Simulation summary

Crystal; System; Theory; Remark; Result
amorphous Si3N4 with 4.3 NH2 and 4.3 NH per nm²; "etch step (*N)2SiF2 + HF(g) + H2O(g) → (*N)SiF3 + *NH + H2O(g) (HF breaking the Si-N back bond, with H2O as the proton's relay; once the site has reacted with 1 HF), at the Si that starts bonded to F at 1.59, F at 1.61, N at 1.73 and N at 1.75 Å, whose 1.73 Å bond breaks, 1.16 nm² cell"; transition-state theory on HSE06-D3(BJ)//r²SCAN+rVV10 with a ωB97M-V cluster correction; "r2SCAN+rVV10 missed its lab check on barriers; a proton is already shared or passed in the adsorbed state; its edge-sharing tetrahedra may be unusually reactive; one patch of a glass that a learned potential made; one site of one small amorphous model; the surface is metastable, as it has a lower form"; "log10 of the forward rate constant (s⁻¹) at 25 °C, starting from the adsorbed reactant -12.8; log10 of the forward rate constant (s⁻¹) at 250 °C, starting from the adsorbed reactant -2.3"
amorphous In-Ga-Zn oxide (In:Ga:Zn = 1:4:1); "Ga atom (bonded to 5 O; 3.72 Å from the defect) at an O vacancy with one H 2.6 Å away (charge -1; as H on metal; the missing O was bonded to 1 In and 2 Ga; the metals nearest to the vacant site are Ga at 1.4 Å, In at 1.9 Å, Ga at 2.1 Å, Zn at 3.1 Å and Ga at 3.4 Å)"; LAK on r²SCAN geometries; "such values missed their lab check; a learned potential made the glass; metals trap two of the electrons, and in HSE06 such forms are almost never as stable as charge +1"; quadrupole interaction constant C_Q of the ⁷¹Ga nucleus 11.0 MHz